{"compound": "vanadium disilicide", "space_group": "P6222, hexagonal", "system": "He(i) diffusion, at 1 bar He, parallel to [001] (fastest direction), dilute-solution model ignoring compound formation", "method": "r2SCAN+rVV10 + harmonic transition-state theory on rescaled r2SCAN geometries and vibrations", "remark": "not checked against measurements; rough, as the barrier is comparable to kT; reaching this path from the most stable site may cost more", "log10 of the permeability in atoms/(m s) (100 °C)": -56.8, "log10 of the permeability in atoms/(m s) (400 °C)": -24.3, "log10 of the permeability in atoms/(m s) (800 °C)": -9.2}
{"compound": "decomposition of chemisorbed or physisorbed CH3N(CH)CH3 to surface-bound CH3N(CH)CH2 and H on Al/Ru-terminated RuAl(110)", "method": "r2SCAN+rVV10//rev-vdW-DF2", "remark": "not checked against measurements; the slab's lower magnetic state isn't used", "reaction energy (each species adsorbed separately) [eV]": -0.11}
{"compound": "amorphous Al2O3 sandwiched between Mo(110) electrodes with 6.2 additional O atoms/nm²", "system": "O atom (bonded to 3 Al at 1.75 to 1.94 Å; 2.4 Å from the defect's centre; 3.0 Å into the amorphous Al2O3 from the electrode's outer plane) at an O vacancy (1.2 Å outside the electrode's outer plane) in a stack", "method": "PBEsol ΔSCF on r2SCAN geometries", "remark": "atoms' shifts narrowly missed their lab check; one small model of the interface; the stack has a lower, rebuilt form; the shift's zero is unsure by a few tenths of an eV", "core-level O 1s binding-energy shift (relative to the mean line 3 to 5.5 Å from the metal in the amorphous Al2O3 without the defect) [eV]": -0.62, "initial-state part of the O 1s shift (relative to the mean line 3 to 5.5 Å from the metal in the amorphous Al2O3 without the defect) [eV]": -0.18, "final-state (screening) part of the O 1s shift (relative to the mean line 3 to 5.5 Å from the metal in the amorphous Al2O3 without the defect) [eV]": -0.44}
{"compound": "iridium", "space_group": "Fm-3m, cubic", "system": "decohesion at a (100) layer of interstitial hydrogen atoms, 27.08 H atoms/nm² (2 per primitive in-plane cell), charge-neutral supercell, cleaved between atomic layers 1.92 Å apart", "method": "DFT-r2SCAN", "remark": "the guests by themselves already part the crystal", "traction (at a rigid opening of 2.2 Å) [GPa]": 0.11}